According to r2SCAN on r2SCAN+rVV10 geometries, a C atom (bonded to 3 H and O; one of 4 alike) of intact adsorbed Sn(OMe)4 on α-cristobalite SiO2(101) slab with single (Q3) silanols at a coverage of 4.9 nm⁻² (at a coverage of 0.61/nm²) has a Bader charge of C (ground state) of 0.52 e, a Bader charge of C (with the core hole, counting its charge) of -0.56 e, an adsorbate's gain of Bader electrons with the core hole (which overstates the charge transfer) of 0.09 and a range of the initial-state C 1s shifts over the like atoms (highest less lowest) of 0.05 eV.
At the r2SCAN on r2SCAN+rVV10 geometries level, a C atom (in C4H9O; bonded to 2 H and 2 C; one of 2 alike) of reacted butanal (turned into C4H9O (with H from the slab, on Ru)) on Ru(0001) slab with H adatoms in threefold fcc sites at full monolayer coverage (at a coverage of 0.99/nm²) (remark: other products may be lower) shows a Bader charge of C (ground state) of 0.09 e and a range of the initial-state C 1s shifts over the like atoms (highest less lowest) of 0.23 eV.